HfSn3S5Se3 in Pm, Al substituting for Sn (site 2 of 3), 1 in 9
functional: r²SCAN+rVV10
calculated largest gap near E$_{F}$: 0.452 eV
calculated energy separation between the highest filled and lowest empty states: 0.000 eV